Calculated properties

SiGe (space group P-6m2), Mn substituting for Si, 1 in 18 / r2SCAN / net magnetic moment of the simulation cell (spin only) 3.007 μB / maximum site-projected spin moment 3.593 μB
rhombohedral AlInPAs (space group R3m), (11-20)-oriented surface, film thickness 6.2 Å / revPBE / ionization potential 5.19 eV
sudburyite (PdSb), zinc atom occupying a palladium lattice site, 1/16 substitution / PBEsol / near-Fermi-level density of states (DOS, window half-width ≈ 0.4 eV) 0.453 states/eV per atom
hexagonal Ga₃Mg (space group P6₃/mmc), lead atom occupying a magnesium lattice site, 1/6 substitution / r2SCAN / near-Fermi-level density of states (DOS, window half-width ≈ 0.4 eV) 0.399 states/eV per atom
rhombohedral ScGeBiTe₄ (space group R3m), free-standing 2D crystal, 1-layer-thick film / r2SCAN+rVV10 / formation enthalpy -0.54 eV atom⁻¹
trigonal In₉MgLa₂ (space group P-3m1), neutral lanthanum self-interstitial, 36 atoms/cell / r2SCAN / near-Fermi-level density of states (DOS, window half-width ≈ 0.4 eV) 0.482 states/eV per atom
rhombohedral CdCl₂ (space group R-3m), free-standing 2D crystal, 2-layer / PBEsol+D3 / ionization potential 8.08 eV
Pt3Se5S (space group R3), sheet, 1 layer / LDA (remark: doubtful) / electron affinity (EA) 4.73 eV
orthorhombic GeSiO₄ (space group Pmn2₁) / SevenNet-l3i5 (machine-learned potential) / volume 8.8 A^3/atom
cubic TaC, (110)-oriented surface, film thickness 7.9 Å / PBEsol / specific surface energy 3.67 J/m²; vs measured: TaC (phase not stated): mean surface energy = 1.29 J/m² (1373 K)
orthorhombic Ga₃PAs₂ (space group Imm2) / HSE06@PBE / theoretical min. direct gap 1.723 eV
rhombohedral AlGa₃O₆ (space group R3), neutral gallium monovacancy (site 3 of 3), 40-atom cell, chemical potentials of the pure elements / MACE-MPA-0+D3(BJ) (machine-learned potential) / E_f 9.42 eV
tetragonal HfBa₂O₄ (space group I4/mmm), neutral copper interstitial defect, 35 atoms/cell / LDA+U (remark: doubtful) / net magnetic moment of the simulation cell (spin only) 0.003 μB / maximum site-projected spin moment 0.000 μB
TiNiGa (space group P-62m), (10-10) surface, 5.8 Å film / PBEsol / near-Fermi-level density of states (DOS, window half-width ≈ 0.2 eV) 1.193 states/eV per atom
rock-salt GeTe, neutral tellurium monovacancy, 32 atoms/cell / PBEsol / average outward relaxation of the first-neighbor shell around the defect -0.045 angstrom / displacement d_max of the most displaced host atom 0.045 angstrom
monoclinic Sb₄SeS₃I₄ (space group Pm) / RPBE (remark: doubtful: it includes the strain energy of another functional's geometry) / E_mix (ref. SbSI and SbSeI, both P21/m) 1.318 meV per atom